| Formula | System | Method | Remark | Impurity segregation energy with respect to a substitutional lattice site in bulk NiAl (negative if bound) [eV] |
|---|---|---|---|---|
| Mo substituting for Al at the Σ5 (310)[001] symmetric tilt grain boundary in NiAl with the CsCl structure | solute on the roomiest Al site, 0.78 nm² of boundary per solute atom | r2SCAN | not checked against measurements | -0.45 |